Calculations on a Va(Ru)⁰ center (6-fold site) in Ta6Ru7 in R-3m, #166 (supercell size: 52 atoms) with HSE yield an electronic DOS in a window of about ±0.4 eV centered on the Fermi energy of 0.849 states/eV per atom.
Calculations on a (100)-oriented InGa4Al surface in C2/m, #12 (slab thickness = 10.2 Å) with r²SCAN yield a vacuum work function of 4.22 eV.